the gas-phase dissociative electron attachment e⁻ + Cr(acac) → Cr⁻ + acac (acac: acetylacetonato) was studied in r2SCAN-D4//ωB97X-D3(BJ) (remark: not checked against measurements), where its 0 K thermochemical threshold energy equals 3.03 eV.
A H interstitial defect complexed with interstitial O in monoclinic ZnGaInO4 (P2/m, #10) (ordered cations, spin moment of 1 μB in the 0 charge state and 0 μB in the -1 charge state) was studied in HISS + one-dimensional multiphonon theory with HSE06 coupling (remark: one charge is never the lowest (negative U); the carrier changes its orbital on the way; one vibration describes it poorly; such values missed their lab check badly, and real capture can be far faster), where its direct NMP electron capture cross section, 300 K, charge state 0 equals 1.5e-15 cm².
A C atom (in C9H15Pt; bonded to 3 H and Pt; one of 3 alike) of the adsorbed product of the step Pt(MeCp)Me3 → C9H15Pt* + H* (Pt(MeCp)Me3 dissociates at a C-H bond of the ring's methyl) on bare Ru(0001) (coverage 0.99 per nm²) was studied in PBEsol ΔSCF on r2SCAN+rVV10 geometries (remark: not checked against measurements; the product may have lower forms; a charge-transfer final state, so the main line may lie higher), where its C 1s XPS chemical shift vs. C bonded to 3 H and Pt in gas-phase (MeCp)PtMe3 (adsorbate-free surface work function added) equals 0.21 eV.
wurtzite AlN alloyed with Ca and Hf at 4.17% and 4.17% of the cation sites, respectively (zero stress, one Al44Ca2Hf2N48 special quasirandom structure (SQS)) was studied in r2SCAN+rVV10, where its N effective coordination number equals 3.9 and its average bond length lav of N equals 1.903 Å.
Within RPBE, the L12 Al3Sc(111) / 3.5 Cl atoms per nm² / L12 Al3Sc(111) junction (listed from the bottom up, close-packed rows parallel, the two leads aligned) (remark: the same calculation in r2SCAN missed its lab check; an idealized interface) is found to have a smallest work of separation among the possible fracture planes of 0.86 J m⁻².
the gas-phase reaction Zr(N(CH3)2)4 → ZrH(N(CH3)2)3 + CH3NCH2 was studied in ωB97M(2)//PBE0-D3(BJ) (remark: not checked against measurements), where its 298 K enthalpy of reaction equals 187.3 kJ/mol.
the gas-phase ligand exchange MoO2F2 + Zn(C2H5)2 → MoO2(C2H5)F + Zn(C2H5)F was studied in transition-state theory with Eckart tunneling on PBE0-D3(BJ)//ωB97X-D3(BJ) (remark: not checked against measurements; a lower saddle may exist; overstated, as the saddle lies below the reactants), where its log10 rate constant (cm3 molecule-1 s-1, 100 °C, high-P limit) equals -14.7, its log10 rate constant (cm3 molecule-1 s-1, 200 °C, high-P limit) equals -14.9, its log10 rate constant (cm3 molecule-1 s-1, 300 °C, high-P limit) equals -14.9 and its log10 rate constant (cm3 molecule-1 s-1, 400 °C, high-P limit) equals -15.0.
Within PBEsol ΔSCF on r2SCAN+rVV10 geometries, a surface Zn atom (bonded to 4 O, and to O of the adsorbate; 1.1 Å below the adsorbate-free surface's top heavy atom) beside intact adsorbed MoO2Cl2 on hydroxylated (0001) surface of wurtzite ZnO with 5.6 bridging OH groups per nm² (surface coverage 0.92 nm⁻²) (remark: its lab check passed, but had no case like this; the slab has an unscreened polarization field; partly dissociated, with a bond stretched by over 18%; the slab's own field lowers the top's lines by roughly 0.2 eV against the substrate's; a bond of the surface opens) is found to have a ΔBE(Zn 2p3/2) vs. the substrate peak of 0.04 eV.
Within r2SCAN+rVV10//rev-vdW-DF2, cyclo[C(CH2CH3)CH2CH2CHCH] adsorbed on Ir(111) (remark: the same calculation in rev-vdW-DF2 missed its lab check) is found to have an energy of formation from CH4(g) and H2(g) of 4.98 eV.
the decomposition of surface-bound Al(C2H5)3F to surface-bound Al(C2H5)2F and C2H5 on aluminum-terminated Al3Ta(110) was studied in optB88-vdW//rev-vdW-DF2 (remark: the same calculation in rev-vdW-DF2 missed its lab check), where its activation energy from the adsorbed reactant equals 0.54 eV.
an isolated pair of neutral Ni and Tc atoms (lowest electronic state found, relative to the separate atoms) was studied in scalar-relativistic PBE0 (remark: not checked against measurements), where its interaction energy at a separation of 0.7 Å equals 545.1 eV, its interaction energy at a separation of 0.8 Å equals 307.5 eV, its interaction energy at a separation of 0.9 Å equals 180.7 eV, its interaction energy at a separation of 1 Å equals 108.3 eV, its interaction energy at a separation of 1.1 Å equals 65.08 eV and its interaction energy at a separation of 1.2 Å equals 38.92 eV.
One HCl molecule in H-free a-SiO_xC_y with 9 at.% C (cell composition Si42C10O64) (single-cell bottleneck in a ring containing 12 silicon, 1 carbon and 11 oxygen atoms, center-to-nearest-atom distance 2.72 Å in the pristine glass, closest approach 1.94 Å between H and O) was studied in r2SCAN+rVV10 (remark: not checked against measurements; the glass is a bond-switching model; for the intact gas, which may also react with the glass; the top is approximate, as no saddle converged), where its permeation energy barrier ΔE_perm (top of the easiest pathway through the glass, with the free gas as zero) equals -0.17 eV, its diffusion activation energy ED (maximum along the most favourable pathway through the glass, measured from the most stable site) equals 0.27 eV and its zero-point energy correction to the permeation barrier equals 0.06 eV.